Calculated properties

We ran r2SCAN on ordered Na0.5Li1.5USe3 in No. 12 and found that its site moments (U) is 1.97 μB.
We ran r2SCAN on Ni2Pt3 in No. 2 and found that its shear modulus is 81.2 GPa, its Young's modulus is 218 GPa, its Poisson ratio is 0.34, its density is 17 g/cm³, its hydrostatic bulk modulus is 226 GPa and its universal anisotropy index is 0.48.